DFT results

At the MACE-MPA-0 (machine-learned potential) level, the (11-20) facet of NiMoP2 in P63/mmc, no. 194 (t_film = 5.0 Å) shows a surface energy σ of 1.68 J/m^2.
According to WC, the (311) facet of fcc aluminum (t_film = 6.1 Å) (remark: doubtful: it includes the strain energy of another functional's geometry) has a surface energy σ of 1.07 J/m^2. As measured, Al (Fm-3m) has a mean surface energy of 1.1 J/m² (300 K, approximate).
At the DFT (PBE) level, the (010) facet of titanium disilicide in Immm, no. 71 (t_film = 15.4 Å) shows a surface energy σ of 1.81 J/m^2.
At the SevenNet-0 (machine-learned potential) level, the (100) facet of TaV in P21/m, no. 11 (t_film = 11.0 Å) shows a surface energy σ of 2.94 J/m^2.
At the PET-OMat-S (machine-learned potential) level, the (010) surface of Al2Cu in Cmcm (5.8 Å film) shows a surface energy σ of 1.08 J/m^2.
According to RPBE, the (100) facet of Li2Sn5 in P4/mbm, no. 127 (t_film = 15.3 Å) (remark: doubtful: it includes the strain energy of another functional's geometry) has a surface energy σ of 0.37 J/m^2.
At the DFT (PBEsol) level, the (0001) surface of Ni3S2 in R32 (9.3 Å film) shows a surface energy σ of 1.55 J/m^2.
At the DFT (r2SCAN) level, the (010) facet of gold(III) oxide in Fdd2, no. 43 (t_film = 9.6 Å) shows a surface energy σ of 1.42 J/m^2.
At the DFT (PBEsol) level, the (110) facet of bronze-phase titanium dioxide (t_film = 7.1 Å) shows a surface energy σ of 0.65 J/m^2. Experiment gives TiO2 (rutile, P42/mnm) a mean surface energy of 2.2 J/m² (anhydrous surface).
At the PET-OMat-S (machine-learned potential) level, the (001) facet of IrCo2 in C2/c, no. 15 (t_film = 6.3 Å) shows a surface energy σ of 2.11 J/m^2.
At the EAM (force field) level, the (11-20) facet of L11 NiCu (t_film = 5.0 Å) shows a surface energy σ of 2.81 J/m^2.
At the DFT (PBE) level, the (001) facet of CoAl2 in I4/mmm, no. 139 (t_film = 4.1 Å) shows a surface energy σ of 1.55 J/m^2.
According to PET-OMat-S (machine-learned potential), the (11-20) surface of ZrMoCN in P3m1 (4.5 Å film) has a surface energy σ of 2.25 J/m^2.
According to DFT (LDA), the (100) facet of ordered In0.25Al0.75As in I4/mmm, no. 139 (t_film = 10.7 Å) (remark: doubtful: it includes the strain energy of another functional's geometry) has a surface energy σ of 0.50 J/m^2.
According to DFT (PBEsol), the (001) surface of tetragonal WSi2 in I4/mmm (11.7 Å film) has a surface energy σ of 2.82 J/m^2.
At the DFT (PBE) level, the (110) facet of ordered Hf0.5Ti0.5N in P4/mmm, no. 123 (t_film = 6.6 Å) (remark: doubtful: it includes the strain energy of another functional's geometry) shows a surface energy σ of 1.23 J/m^2.
According to rigid-ion Morse (force field), the (001) facet of rocksalt calcium oxide (t_film = 19.4 Å) has a surface energy σ of 0.81 J/m^2. Measurements on CaO (Fm-3m) find a mean surface energy of 1.3 J/m².
According to PET-OMAD-S (machine-learned potential), the (11-20) facet of hafnium monosilicide in P63/mmc, no. 194 (t_film = 7.5 Å) has a surface energy σ of 1.76 J/m^2.
According to DFT (r2SCAN), the (100) facet of gallium niobate in C2/m, no. 12 (t_film = 6.0 Å) (remark: doubtful: it includes the strain energy of another functional's geometry) has a surface energy σ of 0.62 J/m^2.
At the PBEsol+D3 level, the (11-20) surface of MgZnSe2 in R3m (8.2 Å film) shows a surface energy σ of 0.67 J/m^2.
According to DFT (PBE), the (101) facet of LaMn2Si2 in I4/mmm, no. 139 (t_film = 7.5 Å) has a surface energy σ of 1.59 J/m^2.
At the MACE-MPA-0 (machine-learned potential) level, the (100) facet of calcium copper oxychloride in I4/mmm, no. 139 (t_film = 3.8 Å) shows a surface energy σ of 0.56 J/m^2.
At the WC level, the (111) surface of L12 Fe3Pt in Pm-3m (4.2 Å film) (remark: doubtful: it includes the strain energy of another functional's geometry) shows a surface energy σ of 2.22 J/m^2.
At the DFT (PBEsol) level, the (010) facet of Zr2NbCN2 in Imm2, no. 44 (t_film = 9.0 Å) shows a surface energy σ of 1.60 J/m^2.
At the DFT (PBE) level, the (100) facet of YFe2B2 in I4/mmm, no. 139 (t_film = 3.6 Å) shows a surface energy σ of 2.18 J/m^2.
According to DFT (PBEsol), the (001) surface of MnP-type NiSi in Pnma (5.5 Å film) has a surface energy σ of 2.09 J/m^2.
According to DFT (PBE), the (110) facet of boron nitride in F-43m, no. 216 (t_film = 16.6 Å) has a surface energy σ of 2.78 J/m^2.
At the DFT (PBE) level, the (001) surface of Ta2Nb2Mo2C3 in C2/m (14.0 Å film) (remark: doubtful: it includes the strain energy of another functional's geometry) shows a surface energy σ of 2.35 J/m^2.
According to PET-OMAD-S (machine-learned potential), the (11-20) facet of GeSi4C in P3m1, no. 156 (t_film = 3.6 Å) has a surface energy σ of 0.81 J/m^2.
According to SevenNet-0 (machine-learned potential), the (100) surface of AgTe2Se in I4/mmm (5.8 Å film) has a surface energy σ of 0.15 J/m^2.
According to DFT (PBE), the (100) facet of rutile vanadium dioxide in P42/mnm, no. 136 (t_film = 9.1 Å) (remark: doubtful: it includes the strain energy of another functional's geometry) has a surface energy σ of 0.60 J/m^2.
At the PET-MAD-S 1.6 (machine-learned potential) level, the (10-10) facet of SrCa2F6 in P-3m1, no. 164 (t_film = 13.6 Å) shows a surface energy σ of 0.85 J/m^2.